(1 1 0)-oriented IrSr<sub>2</sub>Ge surface (space group #38), 9.5 Å slab by r²SCAN+SOC -> density of states within about 0.2 eV of the Fermi energy 0.544 states/eV per atom
(0 1 0)-oriented BiAsS<sub>3</sub> surface (space group #62), 7.5 Å slab by vdW-DF3-opt2 -> conduction band minimum below the vacuum level 4.29 eV